First-principles data

DFT-r2SCAN gives TaMoC [P3m1] (no spin) a calculated density of 12.18 g/cm3, a cohesive energy of 7.48 eV atom⁻¹ and a density of states at the Fermi level of 0.344 per eV per atom.